First-principles data

formula, space group, system, functional, remark, result, measured
Sn4Ge5Si7, P3m1, "neutral Si vacancy (site 2 of 7), 48-atom cell, from the pure elements", TM, doubtful: it includes the strain energy of another functional's geometry, formation energy 0.93 eV, -
orthorhombic GeS, Pnma, "Ru substituting for Ge, 1 in 16", HSE06 hybrid DFT, -, calculated max. energy gap near EF 1.746 eV; calculated E_gap (HOMO-LUMO) 1.746 eV, undoped GeS (Pnma): band gap 1.65 eV
WSnS4, C2/m, -, r2SCAN+D3(BJ), -, formation energy from the elements -0.42 eV per atom, -
Mg4PdAg2Sn, "R-3m, No. 166", "neutral Sn antisite on the Mg site (SnMg) (14-fold site), 32-atom supercell, elemental reference states", r2SCAN+rVV10, -, formation energy 0.59 eV, -
Ga3NP2, Imm2, "(010) surface, 5.5 Å film", HSEsol, -, EA 4.76 eV, -
ordered In0.125Ga0.75Al0.125N, "P-4m2, No. 115", "neutral Al antisite on the Ga site (AlGa) (site 1 of 2), 32-atom supercell, elemental reference states", DFT (PBEsol), -, formation energy -1.73 eV, -
Pt2NiCu3, "I41/amd, No. 141", "(001) facet, 11.0 Å slab", r2SCAN meta-GGA, -, vacuum work function 5.26 eV, -
Ta3Nb4CN6, "I4mm, No. 107", "substitutional Sb impurity at the Nb site (SbNb) (site 3 of 4), with 25% antimony", HISS, -, "near-Fermi-level density of states (DOS, window half-width ≈ 0.4 eV) 0.323 states/eV per atom", -
Rh2Zn, "I4/mmm, No. 139", "substitutional Mg impurity at the Zn site (MgZn), 1-in-9 replacement", DFT (PBEsol), -, substitutional energy -0.06 eV, -
SrAuP, "I41md, No. 109", "(100) facet, 4.3 Å slab", rev-vdW-DF2, -, ionization potential (IP) 2.35 eV, -
Y2IrPdC, "P4/mmm, No. 123", "neutral Pd vacancy (VPd), 40-atom supercell, elemental reference states", r2SCAN+SOC, -, formation energy 1.45 eV, -
PtNi4CuAl6, "P4mm, No. 99", -, DFT (PBEsol), -, "near-Fermi-level density of states (DOS, window half-width ≈ 0.4 eV) 0.348 states/eV per atom", -